Formula  Symmetry  Functional  Bulk modulus [GPa]
SrNiCuSi  P-6m2  PET-OMat-S (machine-learned potential)  70